Calculated properties

1. indium gallium zinc oxide [P2/m], complex formed by fluorine at an interstitial site and hydrogen at an interstitial site, Ga and Zn ordered in rows, charge +1, spin 1/2, about C1 symmetry, nucleus: Ga with 4 O at 1.81 to 1.86 Å, 2.6 Å from the atom with the most spin: r2SCAN on HSE06 geometries (remark: a lower, rearranged state exists; the isotropic part lacks core polarization; in a test radical the isotropic part was over 25% off the all-electron value) isotropic hyperfine parameter a(⁶⁹Ga) -42.6 MHz, ⁶⁹Ga anisotropic hyperfine parameter b (A∥ = a + 2b) -0.29 MHz